Calculated properties

crystal; space group; method; result; experiment
Na2Sc2B2TeO10; P21/c; DFT-r2SCAN; "D_calc 4.00 g/cm3; energy relative to competing phases -7 meV atom⁻¹; energy of cohesion 5.72 eV per atom"; -
CsHg(NO3)Br2; No. 194; r2SCAN+rVV10; "D_calc 4.97 g/cm3; energy relative to competing phases 40 meV atom⁻¹; energy of cohesion 3.10 eV per atom"; -
Li3Cu3Al2; No. 160; DFT-r2SCAN; "D_calc 4.25 g/cm3; energy relative to competing phases 4 meV atom⁻¹; energy of cohesion 3.14 eV per atom; density of states at the Fermi energy 0.29 per eV per atom"; -
Rb2AgAsS4; No. 70; DFT-r2SCAN; "D_calc 3.26 g/cm3; energy of cohesion 3.07 eV per atom"; -
Ta11Ru4; No. 136; DFT-PBEsol; "D_calc 15.95 g/cm3; energy relative to competing phases 20 meV atom⁻¹; density of states at the Fermi energy 0.60 per eV per atom"; -
CdGa2Cl8; No. 7; r2SCAN+rVV10; "D_calc 3.07 g/cm3; energy relative to competing phases -22 meV atom⁻¹; energy of cohesion 3.03 eV per atom"; -
Hf14ZrVO32; No. 1; DFT-r2SCAN; "D_calc 9.54 g/cm3; energy relative to competing phases 18 meV atom⁻¹; energy of cohesion 7.67 eV per atom"; -
Nd8BiCr7O24; No. 2; r2SCAN+U; "D_calc 7.20 g/cm3; energy relative to competing phases 71 meV atom⁻¹"; -
VNi15Al4; P4/mmm; DFT-r2SCAN; "D_calc 7.90 g/cm3; energy relative to competing phases 0 meV atom⁻¹; energy of cohesion 4.84 eV per atom; density of states at the Fermi energy 0.49 per eV per atom"; -
CrHf7Zr8O32; I-42m; DFT-r2SCAN; "D_calc 7.97 g/cm3; energy relative to competing phases 53 meV atom⁻¹; energy of cohesion 7.46 eV per atom"; -
Mg3NiGa3; P-62m; DFT-r2SCAN; "D_calc 4.49 g/cm3; energy relative to competing phases 162 meV atom⁻¹; energy of cohesion 2.72 eV per atom; density of states at the Fermi energy 0.43 per eV per atom"; -
ordered Mg0.25Cd0.75Te; No. 215; DFT-r2SCAN; "D_calc 5.19 g/cm3; energy relative to competing phases 2 meV atom⁻¹; energy of cohesion 2.44 eV per atom"; -
La4Ti3O12; No. 148; DFT-r2SCAN; "D_calc 6.32 g/cm3; energy relative to competing phases 9 meV atom⁻¹; energy of cohesion 7.01 eV per atom"; -
cubic PbTiO3; -; r2SCAN+rVV10; "D_calc 8.32 g/cm3; energy relative to competing phases 18 meV atom⁻¹; energy of cohesion 5.88 eV per atom"; PbTiO3 (P4mm): density = 7.94 g/cm³
TaWTe4; No. 31; r2SCAN+rVV10; "D_calc 9.25 g/cm3; energy relative to competing phases 9 meV atom⁻¹; energy of cohesion 4.68 eV per atom; density of states at the Fermi energy 0.38 per eV per atom"; -
RbVO3; No. 57; r2SCAN+rVV10; "D_calc 3.68 g/cm3; energy relative to competing phases -20 meV atom⁻¹; energy of cohesion 5.44 eV per atom"; -
InAsS; Pnma; vdW-DF3-opt2; "D_calc 4.99 g/cm3; energy relative to competing phases 38 meV atom⁻¹"; -
TaMoN; No. 129; r2SCAN+rVV10; "D_calc 13.13 g/cm3; energy relative to competing phases 10 meV atom⁻¹; energy of cohesion 7.28 eV per atom; density of states at the Fermi energy 0.23 per eV per atom"; -
Y12Ni6Cd; Im-3; DFT-r2SCAN; "D_calc 5.54 g/cm3; energy relative to competing phases 1 meV atom⁻¹; energy of cohesion 4.42 eV per atom; density of states at the Fermi energy 1.02 per eV per atom"; -
Sc7Ga2Te2; No. 44; DFT-PBEsol; "D_calc 4.87 g/cm3; energy relative to competing phases 22 meV atom⁻¹; density of states at the Fermi energy 0.92 per eV per atom"; -
AuTa11N12; No. 155; DFT-r2SCAN; "D_calc 14.91 g/cm3; energy relative to competing phases 202 meV atom⁻¹; energy of cohesion 7.27 eV per atom; density of states at the Fermi energy 0.07 per eV per atom"; -
Mg2Ti4O9; No. 147; DFT-r2SCAN; "D_calc 4.12 g/cm3; energy of cohesion 6.39 eV per atom"; -
K2HgO2; No. 139; DFT-r2SCAN; "D_calc 4.86 g/cm3; energy relative to competing phases -224 meV atom⁻¹; energy of cohesion 2.77 eV per atom"; -
PbZrO4; No. 18; DFT-r2SCAN; "D_calc 7.85 g/cm3; energy of cohesion 5.63 eV per atom"; -
CsGaO2; No. 122; DFT-r2SCAN; "D_calc 5.46 g/cm3; energy relative to competing phases 13 meV atom⁻¹; energy of cohesion 4.25 eV per atom"; -
ordered Ge0.875Si0.125F4; No. 217; optB86b-vdW; "D_calc 2.95 g/cm3; energy relative to competing phases 0 meV atom⁻¹"; -
BaNi2Sb2; No. 12; DFT-r2SCAN; "D_calc 7.13 g/cm3; energy relative to competing phases -5 meV atom⁻¹; energy of cohesion 3.89 eV per atom; density of states at the Fermi energy 0.65 per eV per atom"; -
Bi3(TeO6)(BO3); No. 173; DFT-r2SCAN; "D_calc 7.67 g/cm3; energy relative to competing phases -25 meV atom⁻¹; energy of cohesion 4.47 eV per atom"; -
Sr2TcO4; No. 139; r2SCAN+rVV10; "D_calc 5.79 g/cm3; energy relative to competing phases -18 meV atom⁻¹; energy of cohesion 5.81 eV per atom"; -
Hf3Zn3O; No. 227; r2SCAN+rVV10; "D_calc 11.76 g/cm3; energy relative to competing phases 64 meV atom⁻¹; energy of cohesion 4.99 eV per atom; density of states at the Fermi energy 0.58 per eV per atom"; -
Cu3Au4Ga; Pmma; DFT-r2SCAN; "D_calc 14.56 g/cm3; energy relative to competing phases 20 meV atom⁻¹; energy of cohesion 3.58 eV per atom; density of states at the Fermi energy 0.27 per eV per atom"; -
Pd2S3; No. 63; r2SCAN+rVV10; "D_calc 5.14 g/cm3; energy relative to competing phases 74 meV atom⁻¹; energy of cohesion 3.94 eV per atom"; -